| formula | case | theory | remark | result |
|---|---|---|---|---|
| fragmentation of adsorbed CH3C(CH)NCHC into CH3C(CH)N and CHC adspecies on Si-terminated CoSi2(111) | - | r²SCAN+rVV10//rev-vdW-DF2 | not checked against measurements | reaction energy (each species adsorbed separately) 0.05 eV |
| surface reaction CH3OH* + F* ⟶ CH3O* + HF* on the Ir(111) slab | - | rev-vdW-DF2 | not checked against measurements | reaction energy (each species adsorbed separately) 0.24 eV |
| bond scission of adsorbed COOH that gives CO* and OH* on Si-terminated WSi2(112) with the tetragonal crystal structure | - | rev-vdW-DF2 | not checked against measurements | reaction energy (each species adsorbed separately) -0.78 eV |
| amorphous SiO2 with 4.1 OH per 100 Å² of surface | reaction OH* + BuNH2 → C4H10N* + H2O (BuNH2 = butylamine), supercell area of 1.45 nm² | HSE06-D3(BJ)//r²SCAN+rVV10 | not checked against measurements; one patch of a glass that a learned potential made; the gaseous product is hardly bound there; the slab has a lower form | reaction energy (from the separated reactants to the adsorbed products) 0.17 eV |
| the reaction ScCp2* → Sc(Cp)* + (Cp)* on Al/Sc-terminated Al3Sc(111) | - | r²SCAN+rVV10//rev-vdW-DF2 | this method puts whole depositions too far uphill | reaction energy (each species adsorbed separately) -0.07 eV |
| reaction Ti(N(CH3)2)2(NH)* → Ti(N(CH3)2)2N* + H* on N/Ti-terminated TiN(100) | - | RPBE//rev-vdW-DF2 | this method puts whole depositions too far uphill | reaction energy (each species adsorbed separately) 0.57 eV |
| clean Ru(0001) surface | reaction [C5H6O2]H* + TiCl4 → [C5H6O2]TiCl3* + HCl at a full inhibitor layer of acetylacetone (enol) (bound by Hacac → C5H7O2* + ½ H2; 2.5 per nm²), supercell area of 1.57 nm² | rev-vdW-DF2//r²SCAN+rVV10 | not checked against measurements | reaction energy (from the separated reactants to the separated products) 0.15 eV |
| Mo(C2H5)F* → Mo(C2H5)* + F* on Mo(110) | - | RPBE//rev-vdW-DF2 | this method puts whole depositions too far uphill | reaction energy (each species adsorbed separately) 0.58 eV |
| the reaction Al(N(CH3)2)* → Al* + N(CH3)2* on Al-terminated Al3Ta(110) | - | r²SCAN+rVV10//rev-vdW-DF2 | this method puts whole depositions too far uphill | reaction energy (each species adsorbed separately) -0.33 eV |
| surface reaction CH2CH* + O* ⟶ C2H2* + OH* on the Pt(111) slab | - | r²SCAN+rVV10//rev-vdW-DF2 | not checked against measurements | reaction energy (each species adsorbed separately) -0.01 eV |
| ZnF2 (110) | ligand transfer F* + HBr → Br* + HF, which hands Br to a top Zn atom (originally bonded to 5 F), cell area 1.65 nm² | r²SCAN+rVV10 | not checked against measurements | reaction energy (from the separated reactants to the separated products) -0.27 eV; reaction energy (from the separated reactants to the adsorbed products, before desorption) -1.08 eV; desorption energy of the gaseous product 0.81 eV; reaction energy (from the separated reactants to the separated products, in the surface's lowest form found) -0.42 eV |
| fragmentation of adsorbed CH2C(CH2)NCHC into CH2C(CH2)N and CHC adspecies on Si-terminated NiSi2(111) | - | RPBE//rev-vdW-DF2 | not checked against measurements | reaction energy (each species adsorbed separately) 0.34 eV |
| dimerized Si(100)-(2×1) surface saturated with one H atom per dimer atom | reaction Si-H* + SiH2I2 → Si-I* + SiH3I, supercell area of 1.18 nm² | HSE06-D3(BJ)//r²SCAN+rVV10 | not checked against measurements | reaction energy (from the separated reactants to the adsorbed products) -0.76 eV; reaction energy (from the separated reactants to the separated products) -0.37 eV; desorption energy of the gaseous product 0.39 eV |
| surface decomposition of Al(CH3)Cl2* to Al(CH3)Cl* + Cl* on the Al termination of Al3Ti(110) | - | RPBE//rev-vdW-DF2 | this method puts whole depositions too far uphill | reaction energy (each species adsorbed separately) 0.14 eV |
| amorphous HfO2 with 6.7 OH per nm² | reaction O-[C4H12NSi]* + HfCp(NMe2)3 → O-Hf(C5H5)(NMe2)2* + [C4H12NSi]NMe2 (HfCp(NMe2)3 = (cyclopentadienyl)tris(dimethylamido)hafnium) at a full inhibitor layer of bis(dimethylamino)dimethylsilane (bound by SiMe2(NMe2)2 + H* → SiC4H12N* + C2H7N; 1.7 per nm²), 1.19 nm² cell | optB88-vdW//r²SCAN+rVV10 | not checked against measurements; one patch of a glass that a learned potential made; other bonds change too | reaction energy (from the separated reactants to the adsorbed products) -0.48 eV; reaction energy (from the separated reactants to the separated products) -0.06 eV |
| surface step SiF3I(ads) → SiF3(ads) + I(ads) on CsCl-structured RuSi(110) with mixed Ru/Si termination | - | RPBE//rev-vdW-DF2 | not checked against measurements | reaction energy (each species adsorbed separately) -1.29 eV |
| clean GaAs (110) | reaction In(CH3)3(g) → In(CH3)2* + CH3* (dissociative adsorption; In(CH3)2 goes to the As atom and CH3 to the Ga atom) at two top atoms that surface each other across a trough (bare Ga and bare As), surface supercell of 1.35 nm² | ωB97M-V//r²SCAN+rVV10 | not checked against measurements | reaction energy (from the separated reactants to the product) -1.45 eV |
| the reaction SiHF2* → SiHF* + F* on Si-terminated IrSi(011) (axes b < a < c) | - | rev-vdW-DF2 | not checked against measurements | reaction energy (each species adsorbed separately) -0.24 eV |
| the reaction Mo((CH3)3CN)2(N(CH3)2)2* → Mo(CH3C(CH2)(CH3)N)((CH3)3CN)(N(CH3)2)2* + H* on Si-terminated hexagonal MoSi2(10-11) | - | RPBE//rev-vdW-DF2 | this method puts whole depositions too far uphill | reaction energy (each species adsorbed separately) 0.09 eV |
| clean InP (110) | reaction Bi (adatom) + P (top layer) → Bi (top layer) + P (adatom) (an adatom's exchange into the top layer), surface supercell of 1.47 nm² | HSE06-D3(BJ)//r²SCAN+rVV10 | not checked against measurements | reaction energy 0.56 eV |
| m-ZrO2(-111) hydroxylated with 4.5 bridging OH nm⁻² | reaction C2H3O2* + H2 → AcOH + H* at a full inhibitor layer of acetic acid (bound by AcOH + OH* → C2H3O2* + H2O; 4.5 per nm²), supercell area of 1.33 nm² | rev-vdW-DF2//r²SCAN+rVV10 | r2SCAN+rVV10 missed its lab check on layers' densities and losses | reaction energy (from the separated reactants to the adsorbed products) 0.92 eV; reaction energy (from the separated reactants to the separated products) 2.12 eV; desorption energy of the gaseous product 1.20 eV |
| otherwise H-passivated 4H-SiC(11-20) | reaction SiHCl(g) → SiHCl* (addition to dangling bonds; one Si atom bonds to the bare site) at a bare Si atom, H on an adjacent C, 1.07 nm² surface cell | r²SCAN+rVV10 | not checked against measurements | reaction energy (from the separated reactants to the product) -2.39 eV |
| surface-fluorinated α-Al2O3(0001), 15.3 F nm⁻² | ligand transfer F* + Si(CH3)3(NMe2) → NMe2* + SiF(CH3)3, which hands NMe2 to a top Al atom (originally bonded to 3 O and 3 F), cell area 1.37 nm² | HSE06-D3(BJ)//r²SCAN+rVV10 | not checked against measurements; a surface atom is also pulled from its site; the product has a lower form | reaction energy (from the separated reactants to the separated products) 2.34 eV; desorption energy of the gaseous product 0.88 eV |
| TiBr4* + AlCl3* ⟶ AlBrCl3* + TiBr3* step at the Al-terminated γ-TiAl (110) slab | - | optB88-vdW//rev-vdW-DF2 | this method puts whole depositions too far uphill | reaction energy (each species adsorbed separately) 0.62 eV |